Calculated properties

At the rigid-ion Morse (force field) level, Ba1 O6 Sn1 Sr1 Ti1 (space group #82) (remark: doubtful: the cell and its end members may not have kept one structure) shows an enthalpy of mixing ΔH_mix from the I4/m end members Sr2TiSnO6 and Ba2TiSnO6 of 4.221 meV/atom.